With HSE06, we obtain for a vacancy–nitrogen defect pair (VSi–NC) in 4H-silicon carbide in #186 (4H polytype, charge -2, spin 1/2, on the hexagonal site of C and the quasi-cubic site of Si, about C1 symmetry, nucleus: C with 4 Si at 1.87 to 1.90 Å, 2.91 Å from the atom with the most spin) a smallest-magnitude principal component of the carbon-13 HFC tensor of 13.1 MHz, a middle principal component of the carbon-13 HFC tensor (ordered by magnitude) of 13.2 MHz, a largest-magnitude principal value of the ¹³C hyperfine tensor of 25.8 MHz and a core polarisation term of the ¹³C isotropic HFCC of -4.14 MHz.